[r2SCAN] BaPdS (Immm): density = 5.32 g/cm³, cohesive energy = 4.38 eV/atom
[r2SCAN] Zr4Ru3Ag2 (I4/mmm): bulk modulus = 143 GPa
[r2SCAN] Co₇Ni₂ (P-31m), (2-1-11)-oriented surface: work function = 5.0 eV
[r2SCAN] Sn₅As₆ (P3m1), (0001)-oriented surface: surface energy = 0.0 J/m2
[r2SCAN] LiCu₅Mg₃Zn₄Al₄Se₁₆ (P1): volume = 22 Å³/atom
[r2SCAN] Y2OsIr3 (R-3m): bulk modulus = 215 GPa
[r2SCAN+U] FeRh₂O₄ (I4₁/amd): largest atomic moment = 3.33 μB, magnetisation = 0.00 T, lead of parallel spins over the best other order = -7 meV per magnetic atom
[r2SCAN] KIrPtGeAs (Imm2): magnetic moment = 0.0 μB/atom